| compound | space group | case | functional | ΔE vs. the undeformed cell [meV/atom] | tension-positive uniaxial stress [GPa] |
|---|---|---|---|---|---|
| Nb2Sn3Ge | Fdd2 | +1.2% uniaxial strain along [001] | PET-MAD-S 1.6 (machine-learned potential) | 0.474 | 0.770 |